With harmonic transition-state theory on rev-vdW-DF2, we obtain for the reaction SiHI* → SiI* + H* on Si-terminated NbSi2(10-12) (remark: this method missed its lab check on barriers) a log₁₀ of the forward rate constant k$_f$ (s⁻¹) at 200 °C of 13.0, a log₁₀ of the forward rate constant k$_f$ (s⁻¹) at 300 °C of 13.1 and a log₁₀ of the forward rate constant k$_f$ (s⁻¹) at 400 °C of 13.1.